1. BaIr4Si4 (barium iridium silicide) [I4/m], (001) surface plane, 6.1 Å film: GGA-PBEsol work function Φ 4.50 eV
2. Mg-La-Cu-Ga compound MgLaCu2Ga2 [P-3m1], (11-20) surface plane, 8.5 Å film: HISS work function Φ 3.85 eV
3. LaAlGe2 (lanthanum aluminum germanide), slab cut parallel to the (001) plane, about 7 Å thick (on the ordered crystal's own axes): rMS-RPBEl work function Φ 3.36 eV
4. Ag2 Cl1 F2(001) surface [Fddd], 7.1 Å film: r2SCAN+D3(BJ)-ATM work function Φ 6.58 eV
5. TiNbCN [C2/m], (001) surface, 15.5 Å film: vdW-DF3-opt1 work function Φ 3.45 eV
6. FeCoPt2 [Cm], (010) surface, 6.7 Å film: GGA-PBEsol work function Φ 4.72 eV
7. Ca-Zn-In compound Ca4Zn3In [I4/mmm], (100) surface plane, 10.4 Å film: N12 work function Φ 2.89 eV
8. Ca3Mg4Y2 [P-3m1], (10-10) surface, 9.5 Å film: GGA-PBEsol work function Φ 2.99 eV
9. Ta4NiP (tantalum nickel phosphide) [P4/mcc], (101) surface plane, 3.8 Å film: r²SCAN work function Φ 4.06 eV
10. aluminium, slab cut parallel to the (10-11) plane, about 11 Å thick, with In for the outermost Al: BEEF-vdW work function Φ 4.14 eV
11. titanium(II) selenide, slab cut parallel to the (11-20) plane, about 8 Å thick, with Te for the outermost Se: HSE (remark: doubtful: this k-mesh is coarse for a metal) work function Φ 4.06 eV
12. La-Ni-Cu-Ga compound LaNiCuGa [R3m], (11-20) surface plane, 4.2 Å film: GGA-PBEsol work function Φ 3.88 eV
13. Ba-Mg compound Ba8Mg [I4/mmm], (101) surface plane, 9.0 Å film: BEEF-vdW work function Φ 2.47 eV
14. YbTl3, (111) film, about 8 Å thick: HSE work function Φ 3.54 eV
15. ordered In0.8Ga0.2Te0.6Se0.4(010) surface [R3m], 6.3 Å film: HSE work function Φ 4.26 eV
16. HfCoAs [Pnma], (100) surface, 9.6 Å film: GGA-PBEsol work function Φ 4.57 eV